## Pca2₁ ZrO2 with 6.25% Y on cation sites, compensated by vacancies on 1.56% of O sites, biaxially strained (-1%) (001) film, one Zr30Y2O63 special quasi-random supercell, monodomain state, direction 1 the long axis and direction 3 the polar axis, with P measured from fluorite
r2SCAN+rVV10 results
clamped-ion piezoelectric constant e33: 0.63 C/m2
internal-strain contribution to the piezoelectric constant e33: -1.86 C/m2
clamped-ion elastic constant C33: 426 GPa

## Mg+W co-substituted Hf0.5Zr0.5O2 with the tetragonal P42/nmc structure (cation-site fractions: 3.12% Mg, 3.12% W), unstressed, disorder represented by a single Hf15Zr15MgWO64 quasirandom cell
r2SCAN+rVV10 results
remark: the cell is held, and may deform if free
Born effective charge Z* of Mg (average): 2.31 e
Born effective charge Z* of Hf (average): 5.32 e
Born effective charge Z* of Zr (average): 5.39 e
Born effective charge Z* of W (average): 6.28 e
Born effective charge Z* of O (average): -2.64 e

## cubic Al2Ca (space group Fd-3m, cubic), 0.2 at% Ca above stoichiometry
RPBE + transition-state theory with r2SCAN vibrations results
remark: the same calculation in r2SCAN missed its lab check on diffusion in compounds; a lower path may exist
diffusion activation energy Q of Ca for net transport, not tracer diffusion, at 300 °C: 1.33 eV
log₁₀ of the Ca diffusivity for net mass transport (not the tracer diffusivity) in cm²/s at 100 °C: -22.9
log₁₀ of the Ca diffusivity for net mass transport (not the tracer diffusivity) in cm²/s at 300 °C: -16.7
log₁₀ of the Ca diffusivity for net mass transport (not the tracer diffusivity) in cm²/s at 400 °C: -14.9

## Si-rich a-SiN:H (13% H) containing one added Al atom, charge q = +3, E_F − E_VBM = E_g/2, mean of the per-cell minimum-energy sites
HSE06 on r2SCAN geometries results
remark: not checked against measurements; the glass is a bond-switching model
solution energy relative to a free aluminum atom: 0.05 eV

## polar orthorhombic (Pca21) HfO2 with La on 3.12% of the cation sites and F on 1.56% of the anion sites, unstressed, disorder represented by a single Hf31LaO63F quasirandom cell
r2SCAN+rVV10 results
average Bader charge of La: 2.16 e
average Bader charge of Hf: 2.73 e
average Bader charge of O: -1.37 e
average Bader charge of F: -0.81 e

## cubic Rh (space group Fm-3m, cubic), C at a vacancy trap site, C coordination: 5 Rh, vacancy E_f included, reference state: C (diamond)
r²SCAN results
remark: not checked against measurements
heat of solution without zero-point correction: 2.28 eV

## otherwise bare amorphous HfO2 slab carrying 2.5 adsorbed HBr per nm², 1.20 nm² surface cell
HSE06//r2SCAN+rVV10 results
remark: a rebuilt layer, which a real surface needn't reach; one patch of a glass that a learned potential made
E_HOMO of the slab's top half (vs. vacuum level): -7.32 eV
LUMO level of the upper half of the slab relative to vacuum: -2.41 eV

## β-Si3N4(0001) surface terminated with 6.0 NH2 and 6.0 NH per nm², band of the antisymmetric N-H stretch of NH2 bonded to Mo (one mode per cell) at the reacting site after the step N-MoCl4* + NH3 → N-MoCl3(NH2)* + HCl (earlier: MoCl5 binds at N-H and loses Cl as HCl; one surface proton had also moved), cell area 1.5 nm²
r2SCAN+rVV10 results
remark: not checked against measurements; the product may have lower forms
integrated IR absorption intensity per cell, polarised along the surface normal: 0.0 km/mol

## InGaZnO4 (amorphous, low density, 5.24 g/cm³), O atom (bonded to 2 Ga and 1 Zn; 3.91 Å from the defect) at interstitial H (charge +1; as a hydroxyl; nearest metals Zn at 2.5 Å, In at 2.7 Å, Ga at 3.2 Å, Ga at 3.4 Å and Zn at 3.5 Å)
HSE06 on r2SCAN geometries results
remark: such values missed their lab check; a learned potential made the glass
¹⁷O quadrupole coupling C_Q (eQV_zz/h): 6.21 MHz

## hydrogen-terminated AlN(0001) surface, reaction GaH(g) + H* → GaH2* (insertion in a surface bond) at a surface Al atom, 75% H coverage of the top-layer atoms, lateral cell area 1.00 nm²
HSE06-D3(BJ)//r2SCAN+rVV10 results
remark: not checked against measurements
pre-reaction adsorption energy, negative when bound: -2.97 eV
energy change on going from the separated reactants to the product: -2.96 eV

## (110) face of bare tungsten, ordered monolayer of the carboxylic acid C9H18O2 (R-COOH → RCOO* + ½ H2, R = octyl), surface density 4.04 molecules per nm², 2 in each cell
optB88-vdW on rev-vdW-DF2 geometries results
remark: this kind of calculation missed its lab check; such changes were mostly too negative; noisy by about 0.05 eV; a carboxylate has bent over, and binds through its carbon too
work function shift relative to the uncoated surface: -1.49 eV

## amorphous SiOC (9 at.% C, no H, modeled as Si42C10O64), one HCl molecule, at the minimum-energy site of one simulation cell, centre 3.31 Å from the closest atom of the guest-free glass, closest contact H···O = 2.15 Å
rev-vdW-DF2 on r2SCAN+rVV10 geometries results
remark: not checked against measurements; the glass is a bond-switching model; for the intact gas, which may also react with the glass
gas insertion energy E_ins (w.r.t. the free gas, negative for binding): -0.43 eV

## Ga-Zn-O in the amorphous phase (Ga:Zn at. ratio 1:5), O atom (bonded to 4 Zn; 3.23 Å from the defect) at an O vacancy (charge +2; the missing O was bonded to 1 Ga and 3 Zn; nearest metals Zn at 2.3 Å, Zn at 2.4 Å, Ga at 2.7 Å, Zn at 2.7 Å and Zn at 3.2 Å)
r²SCAN results
remark: not checked against measurements; a learned potential made the glass; without the cell's charged background, about 0.2 eV higher per unit of positive charge; with the core hole its sign may differ
initial-state oxygen 1s core-electron binding energy minus its mean value in the film without defects: -0.04 eV
initial-state O 1s core-level binding energy shift relative to the same atom in the defect-free structure: 0.16 eV

## the gas-phase dissociative electron attachment e⁻ + BCl(NEtMe) → B(NEtMe) + Cl⁻
B2GP-PLYP-D3(BJ)//ωB97X-D3(BJ) results
remark: not checked against measurements
thermochemical reaction threshold ΔE(0 K): 0.28 eV

## gaseous BF(OH)2, name: fluorodihydroxyborane
PBE0-D3(BJ)//ωB97X-D3(BJ) results
remark: not checked against measurements
vertical ionization potential: 12.46 eV
adiabatic ionization energy (AIE): 11.95 eV

## gas-phase ion-pair formation e⁻ + tfac → CH3C(O)CHCO⁺ + CF3⁻ + e⁻, parent molecule: the neutral radical of the trifluoroacetylacetonato ligand
B2GP-PLYP-D3(BJ)//ωB97X-D3(BJ) results
remark: not checked against measurements
thermochemical reaction threshold ΔE(0 K): 8.87 eV

## aqueous [Ni(C3H2O4)(OH)(H2O)3]⁻, octahedral, triplet, ligand bound by 2 carboxyl O; ligand, in any protonation state: malonate
ωB97M-V/SMD//B3LYP-D4 with no outer waters results
lowest Ni–O(carboxyl) Wiberg bond index: 0.19
maximum Ni–O(carboxyl) Wiberg bond index (WBI): 0.20
WBO(Ni–OH): 0.24
smallest Wiberg bond order among the Ni–OH2 bonds: 0.12
max. WBI(Ni–OH2): 0.14

## O at an interstitial site in a-In2O3, at a site where it rests at charge 0 as a peroxide ion, with O bonded to In at 2.15 Å, In at 2.40 Å, and O bonded to In at 2.20 Å, In at 2.23 Å, In at 2.26 Å, Fermi level at the conduction band minimum, against ½O2
HISS results
remark: a learned potential made the glass; not checked against measurements, and a related check on crystals missed; one site in one model
ΔE_f (charge 0): 0.80 eV
ΔE_f (charge -2): -0.64 eV

## EI fragmentation of gaseous Ru(C2H4) to Ru⁺ (Ru(C2H4) + e⁻ → Ru⁺ + C2H4 + 2e⁻)
ωB97M-V//ωB97X-D3(BJ) results
remark: not checked against measurements; an atom's spin-orbit lowering may be too small
thermochemical reaction threshold ΔE(0 K): 8.43 eV

## amorphous SiO2 with 4.1 OH per nm², Mo(CO)6 adsorbed on a full inhibitor layer of (dimethylamino)trimethylsilane (bound by SiMe3(NMe2) + H* → SiC3H9* + C2H7N; 2.8 per nm²), 1.45 nm² cell, gas at 10 Pa
transition-state theory on optB88-vdW//r2SCAN+rVV10 results
remark: not checked against measurements; one patch of a glass that a learned potential made; the slab has a lower form; with estimated vibrations
base-10 logarithm of the equilibrium fractional coverage of the intact adsorbate at 250 °C, without reactions: -6.3

## Σ67 (337)[1-10] symmetric tilt grain boundary in fluorite NiSi2
GGA-PBEsol results
remark: not checked against measurements; a lower structure may exist; may depend on the cell's size
W_sep: 2.30 J/m2

## amorphous phase of In-Ga-Zn-O with 1:3:6 cation stoichiometry, In atom (bonded to 5 O; 2.71 Å from the defect) at interstitial H (charge -1; as H on metal; nearest metals Ga at 1.6 Å, Zn at 2.1 Å, In at 2.7 Å, Zn at 3.2 Å and Ga at 3.3 Å)
r²SCAN results
remark: not checked against measurements; a learned potential made the glass; usually not the lowest form at this charge; includes a lasting rearrangement of the glass; without the cell's charged background, about 0.2 eV higher per unit of positive charge; with the core hole its sign may differ
initial-state indium 1s core-electron binding energy minus its mean value in the film without defects: -0.35 eV
initial-state In 1s core-level binding energy shift relative to the same atom in the defect-free structure: -0.56 eV

## Si3Ge:P (host space group P-4m2, [P] = 3.8×10²⁰ cm⁻³, 3.12% of Ge sites), neutral dopants arranged periodically in an ordered alloy, fixed undoped r2SCAN cell, without spin-orbit interaction
LAK on r2SCAN geometries results
remark: not checked against measurements
energy of the conduction valley at 0.33 of the way from Γ to Z relative to the band edge (undoped host): 0.156 eV
change on doping in the energy of the conduction valley at 0.33 of the way from Γ to Z relative to the band edge: 0.026 eV

## pair of neutral Al and Cu atoms in vacuum, lowest-lying state found, measured from the free-atom dissociation limit
scalar-relativistic r2SCAN results
remark: not checked against measurements
pair interaction energy at an interatomic distance of 1.1 Å: 33.23 eV
pair interaction energy at an interatomic distance of 1.2 Å: 20.85 eV
pair interaction energy at an interatomic distance of 1.3 Å: 13.10 eV
pair interaction energy at an interatomic distance of 1.4 Å: 8.048 eV
pair interaction energy at an interatomic distance of 1.5 Å: 4.568 eV
pair interaction energy at an interatomic distance of 1.6 Å: 2.099 eV